Compound & Case & Theory & Remark & Excess activation energy of vacancy-mediated hopping over Pd's own (hop barrier difference less vacancy binding) [eV] \\
\hline
Sb atom occupying an Pd site in amorphous Pd80Si20 & average over sites & DFT (r2SCAN) & this method missed its lab check; a learned potential made the glass; some hops differ from the host atom's; sites were chosen for an easy hop of the host's atom & -0.31 \\
Au atom occupying an Pd site in amorphous Pd80Si20 & average over sites & RPBE on r2SCAN geometries & the same calculation in r2SCAN missed its lab check; a learned potential made the glass; sites were chosen for an easy hop of the host's atom & -0.22 \\